First-principles data

| Formula | Space group | experimental value | Method | Remark | Enthalpy of formation [eV atom⁻¹] |
|---|---|---|---|---|---|
| inverse perovskite Ca3SnO | - | - | AM05 | - | -1.72 |
| Ba3Y2O6 | No. 139 | - | r2SCAN | - | -3.29 |
| Zr2AsN | No. 123 | - | r2SCAN | - | -1.03 |
| MgIrP | No. 62 | - | PET-OMat-S (machine-learned potential) | - | -0.60 |
| Ca2Cu3AlGe4 | No. 115 | - | PBEsol+D3(BJ) | - | -0.46 |
| Ca2YZn3 | No. 123 | - | SCAN+rVV10 | doubtful: it includes the strain energy of another functional's geometry | -0.33 |
| Pt4Cu3AgBi8 | No. 164 | - | SOGGA | - | -0.13 |
| CaNb2O6 | C2/m | CaNb2O6 (Pbcn): formation enthalpy = -2675.2 kJ/mol (298 K) | r2SCAN | - | -3.17 |
| IrPTe | Pbca | - | r2SCAN | - | -0.55 |
| NbPtSi | Pnma | - | HSE06 | doubtful: it includes the strain energy of another functional's geometry | -0.96 |
| BeCdSn2As4 | I-42m | - | PBEsol+D3 | doubtful: it includes the strain energy of another functional's geometry | -0.12 |
| Fe2Ga2S5 | No. 164 | - | rVV10 | not the ground state | -0.52 |
| AgCuNiSn | P21/m | - | vdW-DF2 | doubtful: it includes the strain energy of another functional's geometry | 0.22 |
| ScIn2N3 | No. 71 | - | PBEsol | - | -0.53 |
| MnCo2Ni2Pt3 | No. 8 | - | r2SCAN | - | -0.22 |
| Cs4TeSSe4 | No. 8 | - | WC | doubtful: it includes the strain energy of another functional's geometry | -0.83 |
| Fe3Co5Pt | No. 44 | - | HSE06 | doubtful: it includes the strain energy of another functional's geometry | -0.14 |
| MnAu6CdAg | Cm | - | r2SCAN | doubtful: it includes the strain energy of another functional's geometry | -0.17 |
| Nb10Ge7 | No. 162 | - | HSE06 | doubtful: it includes the strain energy of another functional's geometry | -0.59 |
| CrB-type VB | Cmcm | formation enthalpy = -138.49 kJ/mol (298 K) | PET-OMAD-S (machine-learned potential) | - | -0.90 |
| Ta5Mo2 | I4/mmm | - | r2SCAN | - | -0.11 |
| Mo8IrRuPt4Ni2 | No. 44 | - | optPBE-vdW | - | -0.09 |
| Mg2SeTe | I-42d | - | HSE06 | - | -1.21 |
| NbSiSb | No. 129 | - | AM05 | doubtful: it includes the strain energy of another functional's geometry | -0.51 |
| Rb2KNb3O9 | No. 156 | - | LDA | doubtful: it includes the strain energy of another functional's geometry | -2.89 |
| Zr5BN4 | No. 87 | - | PET-MAD-S 1.6 (machine-learned potential) | - | -1.75 |
| WAlSe4 | No. 12 | - | PET-OMat-S+D3(BJ) (machine-learned potential) | - | -0.44 |
| GaI2 | C2 | - | PBEsol | - | -0.61 |
| EuHg3 | No. 194 | - | r2SCAN | not the ground state | -0.49 |
| Cu2GeTeSe2 | No. 36 | - | PBEsol | - | -0.16 |
| SrY2S3 | No. 164 | - | PBEsol | - | -2.17 |
| Sr2Ta2O7 | C2/m | - | HSE06 | - | -3.11 |